Crystal	System	Theory	Remark	Result
amorphous HfO2 with 6.7×10¹⁴ OH/cm²	hexamethyldisilazane adsorbed, lateral cell area: 1.19 nm²	transition-state theory on rev-vdW-DF2//r²SCAN+rVV10	not checked against measurements; one patch of a glass that a learned potential made	activation energy of non-dissociative desorption at 250 °C (Arrhenius) 0.83 eV; common logarithm of k_des in s⁻¹ for the molecularly adsorbed species leaving intact at 150 °C 9.1; common logarithm of k_des in s⁻¹ for the molecularly adsorbed species leaving intact at 250 °C 11.0; common logarithm of k_des in s⁻¹ for the molecularly adsorbed species leaving intact at 350 °C 12.3; common logarithm of k_des in s⁻¹ for the molecularly adsorbed species leaving intact at 450 °C 13.2
amorphous Si3N4 with 4.3 NH2 and 4.3 NH per nm²	MoO2Cl2 adsorbed on a full inhibitor layer of 2,2,6,6-tetramethyl-3,5-heptanedione (enol) (bound by Hthd + NH2* → C11H19O2* + NH3; 1.7 per nm²), less one molecule per cell,, 1.16 nm² cell	transition-state theory on r²SCAN+rVV10	not checked against measurements; one patch of a glass that a learned potential made; the reference layer relaxed to a lower form; the slab has a lower form; with estimated vibrations	activation energy of non-dissociative desorption at 400 °C (Arrhenius) 1.09 eV; log10 of the prefactor of molecular desorption in s⁻¹ at 400 °C 17.4; common logarithm of k_des in s⁻¹ for the molecularly adsorbed species leaving intact at 250 °C 6.8; common logarithm of k_des in s⁻¹ for the molecularly adsorbed species leaving intact at 400 °C 9.2; common logarithm of k_des in s⁻¹ for the molecularly adsorbed species leaving intact at 550 °C 10.6
bare Cu(111)	RuO4 adsorbed on a full inhibitor layer of trichloro(propyl)silane (bound by Si(nPr)Cl3 → SiC3H7Cl2* + Cl*; 2.0 per nm²), less one molecule per cell,, 1.48 nm² cell	transition-state theory on rev-vdW-DF2//r²SCAN+rVV10	not checked against measurements; with estimated vibrations	activation energy of non-dissociative desorption at 250 °C (Arrhenius) 2.56 eV; common logarithm of k_des in s⁻¹ for the molecularly adsorbed species leaving intact at 150 °C -13.5; common logarithm of k_des in s⁻¹ for the molecularly adsorbed species leaving intact at 250 °C -7.7; common logarithm of k_des in s⁻¹ for the molecularly adsorbed species leaving intact at 350 °C -3.7
clean ruthenium (0001) surface	MoO2Cl2 adsorbed on a full inhibitor layer of butylphosphonic acid (bound by BuPO3H2 → PC4H10O3* + ½ H2; 5.7 per nm²), less one molecule per cell,, lateral cell area: 1.57 nm²	transition-state theory on r²SCAN+rVV10	not checked against measurements; the reference layer relaxed to a lower form; with estimated vibrations	activation energy of non-dissociative desorption at 400 °C (Arrhenius) 2.56 eV; log10 of the prefactor of molecular desorption in s⁻¹ at 400 °C 17.4; common logarithm of k_des in s⁻¹ for the molecularly adsorbed species leaving intact at 250 °C -7.3; common logarithm of k_des in s⁻¹ for the molecularly adsorbed species leaving intact at 400 °C -1.8; common logarithm of k_des in s⁻¹ for the molecularly adsorbed species leaving intact at 550 °C 1.7
clean molybdenum (110) surface	TaCl5 adsorbed on a full inhibitor layer of aniline (bound by aniline → C6H6N* + ½ H2; 2.6 per nm²), lateral cell area: 1.54 nm²	transition-state theory on rev-vdW-DF2//r²SCAN+rVV10	not checked against measurements; with estimated vibrations	activation energy of non-dissociative desorption at 400 °C (Arrhenius) 0.73 eV; common logarithm of k_des in s⁻¹ for the molecularly adsorbed species leaving intact at 250 °C 10.5; common logarithm of k_des in s⁻¹ for the molecularly adsorbed species leaving intact at 400 °C 12.1; common logarithm of k_des in s⁻¹ for the molecularly adsorbed species leaving intact at 550 °C 13.1
bare W(110)	(cyclopentadienyl)tris(dimethylamido)hafnium adsorbed on a full inhibitor layer of ethanol (bound by EtOH → C2H5O* + ½ H2; 6.7 per nm²), less one molecule per cell,, 1.48 nm² cell	transition-state theory on optB88-vdW//r²SCAN+rVV10	not checked against measurements; its electronic state is in doubt; the reference layer relaxed to a lower form; with estimated vibrations	activation energy of non-dissociative desorption at 250 °C (Arrhenius) 0.88 eV; common logarithm of k_des in s⁻¹ for the molecularly adsorbed species leaving intact at 150 °C 8.6; common logarithm of k_des in s⁻¹ for the molecularly adsorbed species leaving intact at 250 °C 10.6; common logarithm of k_des in s⁻¹ for the molecularly adsorbed species leaving intact at 350 °C 12.0
methylated amorphous SiO2 with 2.8 Si-CH3/nm² and 1.4 OH/nm² (model of SiOCH)	(1,3-cyclohexadiene)(p-cymene)ruthenium adsorbed on a full inhibitor layer of acetic acid (bound by AcOH + OH* → C2H3O2* + H2O; 0.7 per nm²), lateral cell area: 1.45 nm²	transition-state theory on HSE06-D3(BJ)//r²SCAN+rVV10	not checked against measurements; one patch of a glass that a learned potential made; the slab may have a lower form; with estimated vibrations	activation energy of non-dissociative desorption at 250 °C (Arrhenius) 0.77 eV; common logarithm of k_des in s⁻¹ for the molecularly adsorbed species leaving intact at 150 °C 9.7; common logarithm of k_des in s⁻¹ for the molecularly adsorbed species leaving intact at 250 °C 11.5; common logarithm of k_des in s⁻¹ for the molecularly adsorbed species leaving intact at 350 °C 12.7
Mo native oxide, modeled as a-MoO3 with 4.1 OH/nm²	HfCl4 adsorbed on a full inhibitor layer of aniline (bound by aniline + OH* → C6H6N* + H2O; 2.7 per nm²), lateral cell area: 1.46 nm²	transition-state theory on optB88-vdW//r²SCAN+rVV10	not checked against measurements; one patch of a glass that a learned potential made; with estimated vibrations	activation energy of non-dissociative desorption at 250 °C (Arrhenius) 1.29 eV; common logarithm of k_des in s⁻¹ for the molecularly adsorbed species leaving intact at 150 °C 2.4; common logarithm of k_des in s⁻¹ for the molecularly adsorbed species leaving intact at 250 °C 5.4; common logarithm of k_des in s⁻¹ for the molecularly adsorbed species leaving intact at 350 °C 7.3
Cu2O(100) with 5.6 bridging OH per 100 Å² (model for the native oxide on copper)	bis(ethylcyclopentadienyl)ruthenium adsorbed on a full inhibitor layer of acetylacetone (enol) (bound by Hacac + OH* → C5H7O2* + H2O; 2.8 per nm²), less one molecule per cell,, lateral cell area: 1.43 nm²	transition-state theory on HSE06-D3(BJ)//r²SCAN+rVV10	not checked against measurements; with estimated vibrations	activation energy of non-dissociative desorption at 250 °C (Arrhenius) 0.93 eV; common logarithm of k_des in s⁻¹ for the molecularly adsorbed species leaving intact at 150 °C 7.2; common logarithm of k_des in s⁻¹ for the molecularly adsorbed species leaving intact at 250 °C 9.3; common logarithm of k_des in s⁻¹ for the molecularly adsorbed species leaving intact at 350 °C 10.7
clean platinum (111) surface	tricarbonyl(trimethylenemethane)ruthenium adsorbed on a full inhibitor layer of aniline (bound by aniline → aniline*; 1.8 per nm²), less one molecule per cell,, lateral cell area: 1.67 nm²	transition-state theory on rev-vdW-DF2//r²SCAN+rVV10	not checked against measurements; with estimated vibrations	activation energy of non-dissociative desorption at 250 °C (Arrhenius) 3.32 eV; common logarithm of k_des in s⁻¹ for the molecularly adsorbed species leaving intact at 150 °C -20.7; common logarithm of k_des in s⁻¹ for the molecularly adsorbed species leaving intact at 250 °C -13.1; common logarithm of k_des in s⁻¹ for the molecularly adsorbed species leaving intact at 350 °C -8.0
Co native oxide surface model: wurtzite CoO(0001), 5.7 OH/nm², all bridging	acetylacetone (enol) adsorbed, lateral cell area: 1.40 nm²	transition-state theory on HSE06-D3(BJ)//r²SCAN+rVV10	not checked against measurements	activation energy of non-dissociative desorption at 250 °C (Arrhenius) 0.60 eV; common logarithm of k_des in s⁻¹ for the molecularly adsorbed species leaving intact at 150 °C 10.4; common logarithm of k_des in s⁻¹ for the molecularly adsorbed species leaving intact at 250 °C 11.8; common logarithm of k_des in s⁻¹ for the molecularly adsorbed species leaving intact at 350 °C 12.7
amorphous Ta2O5 with 4.7×10¹⁴ OH/cm²	tricarbonyl(trimethylenemethane)ruthenium adsorbed, lateral cell area: 1.27 nm²	transition-state theory on rev-vdW-DF2//r²SCAN+rVV10	not checked against measurements; one patch of a glass that a learned potential made; the slab has a lower form	activation energy of non-dissociative desorption at 250 °C (Arrhenius) 0.64 eV; common logarithm of k_des in s⁻¹ for the molecularly adsorbed species leaving intact at 150 °C 9.9; common logarithm of k_des in s⁻¹ for the molecularly adsorbed species leaving intact at 250 °C 11.4; common logarithm of k_des in s⁻¹ for the molecularly adsorbed species leaving intact at 350 °C 12.4; common logarithm of k_des in s⁻¹ for the molecularly adsorbed species leaving intact at 450 °C 13.0
bare amorphous Al2O3	HfCl4 adsorbed, 1.11 nm² cell	transition-state theory on ωB97M-V//r²SCAN+rVV10	not checked against measurements; one patch of a glass that a learned potential made	activation energy of non-dissociative desorption at 250 °C (Arrhenius) 3.03 eV; common logarithm of k_des in s⁻¹ for the molecularly adsorbed species leaving intact at 150 °C -18.4; common logarithm of k_des in s⁻¹ for the molecularly adsorbed species leaving intact at 250 °C -11.5; common logarithm of k_des in s⁻¹ for the molecularly adsorbed species leaving intact at 350 °C -6.8; common logarithm of k_des in s⁻¹ for the molecularly adsorbed species leaving intact at 450 °C -3.5
bare TiN(100)	MoCl5 adsorbed on a full inhibitor layer of butyltrihydroxysilane (bound by Si(nBu)(OH)3 → SiC4H11O3* + ½ H2; 5.6 per nm²), less one molecule per cell,, 1.78 nm² cell	transition-state theory on optB88-vdW//r²SCAN+rVV10	not checked against measurements; the adsorbed precursor is ionized, so this holds only at about one per cell; with estimated vibrations	activation energy of non-dissociative desorption at 400 °C (Arrhenius) 1.37 eV; common logarithm of k_des in s⁻¹ for the molecularly adsorbed species leaving intact at 250 °C 3.6; common logarithm of k_des in s⁻¹ for the molecularly adsorbed species leaving intact at 400 °C 6.6; common logarithm of k_des in s⁻¹ for the molecularly adsorbed species leaving intact at 550 °C 8.4
bare C54 TiSi2(001) surface	tetrakis(dimethylamido)hafnium adsorbed on a full inhibitor layer of acetylacetone (enol) (bound by Hacac → C5H7O2* + H*; 2.6 per nm²), less one molecule per cell,, lateral cell area: 1.57 nm²	transition-state theory on r²SCAN+rVV10	not checked against measurements; the slab has a lower form; with estimated vibrations	activation energy of non-dissociative desorption at 250 °C (Arrhenius) 2.38 eV; log10 of the prefactor of molecular desorption in s⁻¹ at 250 °C 24.1; common logarithm of k_des in s⁻¹ for the molecularly adsorbed species leaving intact at 150 °C -4.3; common logarithm of k_des in s⁻¹ for the molecularly adsorbed species leaving intact at 250 °C 1.2; common logarithm of k_des in s⁻¹ for the molecularly adsorbed species leaving intact at 350 °C 4.8
Ge(100) (2×1) reconstructed surface with every dimer atom capped by one H	SiH4 adsorbed, lateral cell area: 1.28 nm²	transition-state theory on r²SCAN+rVV10	not checked against measurements	activation energy of non-dissociative desorption at 250 °C (Arrhenius) 0.10 eV; log10 of the prefactor of molecular desorption in s⁻¹ at 250 °C 13.8; common logarithm of k_des in s⁻¹ for the molecularly adsorbed species leaving intact at 150 °C 12.6; common logarithm of k_des in s⁻¹ for the molecularly adsorbed species leaving intact at 250 °C 12.9; common logarithm of k_des in s⁻¹ for the molecularly adsorbed species leaving intact at 350 °C 13.0; common logarithm of k_des in s⁻¹ for the molecularly adsorbed species leaving intact at 450 °C 13.1